We ran r²SCAN + defect scattering theory on NbSi2 [No. 180] (remark: not checked against measurements; this defect holds the excess only below a site fraction of about 3e-04 at 400 °C) and found that its residual resistivity per at.% excess Si in the dilute limit, with Nb vacancies as the compensating defect is 113 μΩ-cm.
We ran r²SCAN + defect scattering theory on Zr2Si [No. 140] (remark: not checked against measurements) and found that its Δρ0 per at.% excess Si, Si_Zr antisite-compensated, dilute limit is 30.4 μΩ-cm.
We ran PBEsol + defect scattering theory on RhSi [No. 62] (remark: not checked against measurements; this defect holds the excess only above a site fraction of about 7e-12 at 400 °C; only the initial slope, as a whole at.% may add far less) and found that its Δρ0 per at.% excess Si, Si_Rh antisite-compensated, dilute limit is 164 μΩ-cm.
When NiSi [No. 62] is calculated with RPBE + defect scattering theory (remark: not checked against measurements; this defect holds the excess only above a site fraction of about 5e-03 at 400 °C), the Δρ0 per at.% excess Si, Si_Ni antisite-compensated, dilute limit is 21.8 μΩ-cm.